Computed values

Calculations on the gas-phase reaction Pd(acnac)2 → Pd(acnac) + acnac (acnac: 4-methylamino-3-penten-2-onato) with PBE0-D3(BJ) yield a r(Pd-N), leaving ligand, reactant geometry of 2.032 Å, a r(Pd-O), leaving ligand, reactant geometry of 1.982 Å, a total Wiberg-Mayer bond order to the leaving ligand of 0.83, a Bader charge of the leaving ligand in the reactant of -0.44 e and an unrelaxed electronic dissociation energy of 439 kJ mol⁻¹.